[DFT-r2SCAN] PuRu2Si2 (I4/mmm): sizes of spin moments (with spin-orbit coupling, Pu) = 4.59 μB